DFT results

Task: estimate the HSE result for the H interstitial in zinc-blende GaAs (charge 0, spin 1/2, about C3v symmetry, nucleus: Ga with 1 H at 1.68 Å and 3 As at 2.43 Å, 3.39 Å from the atom with the most spin) (remark: this charge is never the stable one; the isotropic part lacks core polarization).
Answer: smallest-magnitude principal value of the ⁶⁹Ga hyperfine tensor 953 MHz, gallium-69 hyperfine parameter along the principal axis of second-strongest coupling 953 MHz and ⁶⁹Ga A-tensor eigenvalue of largest magnitude 1142 MHz

Task: estimate the r2SCAN+rVV10 result for an m-HfO2 (111) slab in vacuum (P21/c, 3 cation layers) (bare surfaces) (remark: not checked against measurements).
Answer: E_surf (mean of both faces) 1.71 J/m2, ΔE_tot w.r.t. the bulk P21/c phase 861.9 meV per cation and absolute electrostatic potential energy difference between the vacuum regions on either side of the slab 0.00 eV

Q: What does r2SCAN with semicore states give for a Ga atom (bonded to 4 O at 1.83 to 1.90 Å) (the lower in coupling of 2 such) in InGaZnO4 in a low-density amorphous state at 5.53 g/cm³ (sample 5, generated by quenching, no defect introduced) (remark: such values missed their lab check; a learned potential made the glass)?
A: The NQCC C_Q for Ga-71 is -17.4 MHz.

Q: What does HISS give for nitrogen substituting for oxygen in amorphous indium zinc oxide with In:Zn = 1:3 (at an O site with original bond lengths of 1.95, 2.00 and 2.03 Å (Zn–O) and 2.05 Å (In–O)) (remark: a learned potential made the glass; not checked against measurements, and a related check on crystals missed; one site in one model)?
A: The V_O filling energy per ½N2 (charge 0 vacant, -1 occupied, εF at the CBM, negative if energy is released) is 0.00 eV and the V_O filling energy per ½N2 (charge +2 vacant, -1 occupied, εF at the CBM, negative if energy is released) is -0.91 eV.

Task: estimate the r2SCAN ΔSCF on r2SCAN+rVV10 geometries result for a Si atom (in C5H16NSi2; bonded to N and 3 C) of reacted SiMe3(NHSiMe3) (split into C5H16NSi2 (on W) and CH3 (on W)) on bare (110)-oriented tungsten surface (coverage = 0.88/nm2) (remark: not checked against measurements; other products may be lower).
Answer: core-level Si 2p3/2 binding-energy shift (relative to Si bonded to N and 3 C in gaseous SiMe3(NHSiMe3), after adding the adsorbate-free surface's work function) 0.07 eV, initial-state part of the Si 2p3/2 shift (relative to Si bonded to N and 3 C in gaseous SiMe3(NHSiMe3), after adding the adsorbate-free surface's work function) 1.84 eV and final-state (screening) part of the Si 2p3/2 shift (relative to Si bonded to N and 3 C in gaseous SiMe3(NHSiMe3), after adding the adsorbate-free surface's work function) -1.77 eV

Task: estimate the r2SCAN molecular dynamics result for one impact of a neutral 50 eV Ar atom on initially bare Cu(111), after adding 9.1 Cl per nm² (incident along the normal, aimed at a point 0.1 Å from the middle of the widest gap between the top atoms, on a line that passes 0.09 Å from Cu 0.5 Å below the top and 1.39 Å from Cu 2.5 Å below the top, slab at 0 K, depths below the host's highest atom, negative above it) (remark: the pseudopotentials make the closest collision's repulsion too high; one trajectory, not a mean).
Answer: ΔPE at 31.4 fs 12.87 eV, ΔPE at 45.6 fs 8.72 eV, ΔPE at 59.4 fs 23.31 eV, ΔPE at 72.6 fs 17.06 eV, ΔPE at 85.7 fs 23.33 eV and ΔPE at 98.6 fs 25.38 eV

Task: estimate the harmonic transition-state theory on rev-vdW-DF2 result for the reaction CHCHCCHC* + O* → CCHCCHC* + OH* on Rh(111) (remark: this method missed its lab check on barriers).
Answer: log10 of the forward rate constant in s⁻¹ at 200 °C, per site at unit coverages -3.3, log10 of the forward rate constant in s⁻¹ at 300 °C, per site at unit coverages -0.4, log10 of the forward rate constant in s⁻¹ at 400 °C, per site at unit coverages 1.7 and 300 °C reverse rate constant per site at unit coverages, log10(k/s⁻¹) 4.0

Task: estimate the PBE0-D3(BJ)/SMD//B3LYP-D4 result for the aqueous cleavage of the Ge-O bond of Ge(OH)3-OSiH3 (a cluster model of SiGe's oxide) by NH2OH (by its O) (3 additional explicit H₂O, etchant at 1 mol L⁻¹, associative reaction path) (remark: this method missed its lab check).
Answer: ΔG‡(25 °C, largest rise from reactants or any earlier minimum) 58.5 kJ/mol and log₁₀(k_TST/s⁻¹) per bond (25 °C, [etchant] = 1 M) 2.6

Q: What does r2SCAN+rVV10 give for initially bare InP(110), after adsorbing 4.1 H per nm² (1.47 nm² cell) (remark: from a provisional projection)?
A: The initial mean ICOHP of intact P–In backbonds, surface P later bonded to 1 added H is -4.80 eV and the average P-In back-bond ICOHP after surface modification (unbroken bonds, surface P with 1 added H) is -4.33 eV.

Q: What does rev-vdW-DF2 give for the reaction CH2C* → CH2* + C* on Si-terminated ZrSi2(021) (axes c < a < b) (remark: not checked against measurements)?
A: The energy change of the surface reaction, each species adsorbed on its own is -0.33 eV.

Q: What does HSE give for an Al dopant on an In site in bixbyite In2O3 (Ia-3, no. 206) (charge +1, spin 1/2, on the In site with 6 O at a mean 2.19 Å, about C2 symmetry, nucleus: In with 5 O at 2.11 to 2.19 Å, 2.53 Å from the atom with the most spin, mean of 2 alike)?
A: The CQ(¹¹⁵In) is -134 MHz, the electric field gradient asymmetry parameter is 0.44, the ∫(ρ↑ − ρ↓) dV over the atom's Voronoi cell is 0.000 electrons, the local s-channel spin population (PAW-sphere projection) is -0.005 electrons, the integrated p spin density inside the atomic PAW sphere is -0.003 electrons and the d contribution to the site's PAW-sphere spin magnetisation is 0.005 electrons.

Q: What does r²SCAN give for an In atom (neighbours O at 2.04, 2.05, 2.12 and 2.34 Å; nearest metal Ga at 3.15 Å; 2.19 Å from the defect) at an O vacancy (charge +1; the missing O was bonded to 2 In and 2 Ga; nearest metals Ga at 1.8 Å, Ga at 1.9 Å, In at 2.2 Å, In at 2.4 Å and Ga at 3.5 Å) in amorphous In-Ga-Zn oxide (In:Ga:Zn = 3:2:1) (remark: a learned potential made the glass; this form is never the stable one in HSE06)?
A: The l = 0 component of the spin population in the atom's PAW augmentation sphere is -0.001 electrons, the p component of the local spin magnetization in the PAW sphere is 0.000 electrons and the net spin of d character in the atom's projector augmented-wave sphere is 0.002 electrons.

Task: estimate the RPBE//rev-vdW-DF2 result for atomic Co on the Co/Si-terminated CoSi(100) surface (slab area 1.17 × 10⁻¹⁴ cm² per cell) (remark: not checked against measurements; at best metastable in rev-vdW-DF2; lies above a mixture of thinner and denser layers in rev-vdW-DF2; may be far too high, as forms that rebuild the surface were set aside).
Answer: adlayer formation energy per adsorbate at 15.4/nm², with bulk Co as the reference state 0.43 eV

Q: What does rev-vdW-DF2 give for gaseous Hf(C11H19O4)2(OtBu)2 (C11H19O4 has SMILES CC(C)(C)OC(=O)C=C([O-])OC(C)(C)C) (from the crystal with space group P-1, 4 formula units per primitive cell, hypothetical packing copied from the Zr analogue, an ordered model of a disordered crystal)?
A: The net dipole moment is 0.56 D and the average Hf-O bond distance is 2.072 Å.

Q: What does r2SCAN+rVV10 give for the band of the Ge-H stretch of GeH bonded to three Ge (2 modes per cell) at the reacting site before the step Si2H6(g) → Si2H5* + H* (at two bonded surface atoms (bare Ge and bare Ge)) on otherwise hydrogen-covered germanium (110) face (computational cell 1.4 nm² in area)?
A: The avg. bond length (stretching bonds) is 1.547 Å and the Cartesian interatomic force constant along the bond is 14.5 eV/Å².

Task: estimate the GGA-PBEsol result for wurtzite AlN with In on 8.33% of the cation sites ((0001) film at 0% biaxial strain, one quasi-random Al44In4N48 cell, uniform polarization reversal through the layered hexagonal structure) (remark: not checked against measurements).
Answer: energy barrier for polarization reversal 436.6 meV per formula unit, energy difference between the reversed and initial states at fixed dopant positions 0.0 meV per formula unit and spontaneous polarisation along c, taken as half the switched charge 131.7 μC/cm²

Q: What does scalar-relativistic CCSD(T) give for an isolated neutral C–Pt atom pair (lowest electronic state found, relative to the separated-atom limit) (remark: not checked against measurements)?
A: The two-body interaction energy at 0.2 Å separation is 7372.6 eV, the two-body interaction energy at 0.25 Å separation is 4535.5 eV, the two-body interaction energy at 0.3 Å separation is 2967.9 eV, the two-body interaction energy at 0.35 Å separation is 1999.8 eV, the two-body interaction energy at 0.4 Å separation is 1385.5 eV and the two-body interaction energy at 0.45 Å separation is 988.3 eV.

Q: What does r2SCAN+rVV10 give for bare m-ZrO2(-111) with adsorbed HBr (intact molecule, surface coverage 0.75 nm^-2) (remark: not checked against measurements; at best metastable, as a reacted form is lower in r2SCAN+rVV10)?
A: The adsorption energy (negative if bound) is -0.47 eV.

Task: estimate the HSE result for nitrogen substituting for oxygen in amorphous indium gallium oxide with In:Ga = 1:1 (on a fourfold-coordinated O site with Ga (1.98, 2.04 Å) and In (2.16, 2.54 Å) neighbors in the defect-free host) (remark: a learned potential made the glass; not checked against measurements, and a related check on crystals missed; a single hole may be bound too weakly; one site in one model).
Answer: (0/+1) level's depth below the conduction band minimum 0.45 eV, (-1/0) level's depth below the conduction band minimum 1.15 eV, (0/+1) level relative to the valence band maximum 2.10 eV and (-1/0) level relative to the valence band maximum 1.40 eV

Task: estimate the transition-state theory on r2SCAN+rVV10 result for dimethylbis(methylcyclopentadienyl)hafnium adsorbed on a full inhibitor layer of acetic acid (bound by AcOH + OH* → C2H3O2* + H2O; 3.4 per nm²), less one molecule per cell, on amorphous SiO2 with 4.1 OH/nm² (surface cell area 1.45 nm², p = 10 Pa) (remark: not checked against measurements; one patch of a glass that a learned potential made; the slab has a lower form; with estimated vibrations).
Answer: base-10 logarithm of the equilibrium fractional coverage of the intact adsorbate at 250 °C, without reactions -7.7

Task: estimate the ωB97M-V//PBE0-D3(BJ) result for the gas-phase reaction WF4 + H2 → WHF3 + HF (remark: not checked against measurements; spin-contaminated; the products need a change of spin; oxidative addition wasn't searched).
Answer: one-step activation enthalpy at 298 K relative to the separated reactants 133.5 kJ/mol, Δ‡G (one step, 298 K, 1 bar, from separated reactants) 166 kJ/mol, Δ‡G (one step, 500 K, 1 bar, from separated reactants) 189 kJ/mol and Δ‡G (one step, 700 K, 1 bar, from separated reactants) 213 kJ/mol

Task: estimate the optB88-vdW//rev-vdW-DF2 result for the reaction CH3C* + O* → CH2C* + OH* on Ir(211) (remark: the same calculation in rev-vdW-DF2 missed its lab check).
Answer: reaction barrier referenced to the separately adsorbed reactants 1.38 eV

Task: estimate the r2SCAN+rVV10 result for a Mo atom (in C6H6Mo; bonded to 6 C, and to O and 3 Mo of the surface) of reacted Mo(C6H6)2 (split into C6H6Mo (on Mo and O) and C6H6 (with no bond to the surface)) on 0.5 ML O(3-fold hollow)/Mo(110)-(2×1) (coverage = 0.89/nm2) (remark: other products may be lower).
Answer: min. Mo-C bond distance 2.29 Å, length of the longest molybdenum–carbon bond 2.36 Å, bond length between adsorbate Mo and surface O 2.10 Å, shortest bond length Mo-Mo (to the surface) 2.53 Å, longest bond length Mo-Mo (to the surface) 2.98 Å and height z (z = 0 at the top heavy atom of the adsorbate-free surface) 0.9 Å

Q: What does binary-encounter-Bethe (BEB) theory on Hartree-Fock orbitals with an ωB97M-V threshold give for gaseous TiCl(NMe2)2 (name: chlorobis(dimethylamido)titanium) (remark: not checked against measurements; Hartree-Fock's electronic state may differ from DFT's)?
A: The Maxwellian-averaged ionization rate coefficient at an electron temperature of 2 eV is 7.9e-16 m³/s, the Maxwellian-averaged ionization rate coefficient at an electron temperature of 3 eV is 5e-15 m³/s, the Maxwellian-averaged ionization rate coefficient at an electron temperature of 5 eV is 3e-14 m³/s and the Maxwellian-averaged ionization rate coefficient at an electron temperature of 10 eV is 1.5e-13 m³/s.

Q: What does PBE0-D3(BJ)/SMD//B3LYP-D4 give for the aqueous cleavage of the Si-Ge bond of SiH2(GeH3)-GeH3 (a cluster model of SiGe) by water (3 further explicit waters, in pure water, associative path) (remark: this method missed its lab check; ωB97M-V's barriers for Ge and SiGe are far above those from measured etch rates)?
A: The ΔG‡(25 °C, largest rise from reactants or any earlier minimum) is 113.0 kJ/mol and the decadic logarithm of the Eyring–Polanyi rate per bond in s⁻¹ at 25 °C in neat water is -7.0.

Q: What does ωB97X-D3(BJ) give for gaseous Hf(OMe)4(PH3)⁻ (doublet, anion of: tetramethoxo(phosphine)hafnium) (remark: the ion is at best metastable)?
A: The maximum O-Hf-P angle is 139 degrees.

Task: estimate the r2SCAN+rVV10 result for a single B atom on freestanding pristine hexagonal 2L-SiO2 (at the point of landing).
Answer: frozen-sheet ν̃_harm of the highest guest mode 187 cm-1 and wavenumber of the guest's 2nd highest vibration in the harmonic approximation (sheet immobilised) 184 cm-1

Q: What does PBE0-D3(BJ) give for gaseous TaCl5(SMe2)?
A: The magnitude of the dipole moment is 4.78 D, the energy of the highest occupied molecular orbital is -8.15 eV, the calculated HOMO-LUMO energy gap is 4.95 eV, the zero-point vibrational energy (ZPVE) is 222.2 kJ/mol, the standard molar entropy S°_m(298 K) is 519 J/(mol K) and the harmonic wavenumber of the strongest infrared band is 355 cm-1.

Task: estimate the scalar-relativistic r2SCAN result for an isolated neutral Ag–Hg atom pair (most stable electronic state found within the spin-unrestricted approach).
Answer: expectation value of S² at a separation of 2.6 Å 0.76

Q: What does r2SCAN+rVV10 give for m-ZrO2 (space group P21/c) with uncompensated oxygen vacancies at 1.56% of oxygen sites (in its most stable orientation for a coherent match to the (001) plane of the polar polymorph under +2% biaxial strain, Zr32O63 supercell)?
A: The mean BEC of Zr is 5.26 e and the mean BEC of O is -2.67 e.

Q: What does HSE give for an adatom of H on free-standing monolayer 1T-ZrS2 (remark: such sites, shapes and spins missed their lab check)?
A: The height of the H atom above the outermost atomic plane (q = -1) is 0.78 Å and the Bader net charge on hydrogen in charge state -1 is -0.33 e.

Task: estimate the RPBE on r2SCAN geometries result for palladium on a ruthenium site at an I2-type (0001) stacking fault in Ru (P6_3/mmc, no. 194) (remark: not checked against measurements; the reference site may not be converged).
Answer: E_seg at the site nearest the fault plane, negative for binding -0.375 eV